Computed values

1. rutile germanium oxide, manganese-for-germanium substitution, charge -1, spin 2, about D2h symmetry, nucleus: Mn with 6 O at 1.92 to 2.04 Å, part of the defect and with the most spin: PBEsol on HSE06 geometries (remark: not checked against measurements) e²Qq/h (⁵⁵Mn) -49.1 MHz